DFT results

Q: What does DFT (r2SCAN) give for CrFe2Rh (Pmm2)?
A: The average volume per atom is 12.9 A^3/atom.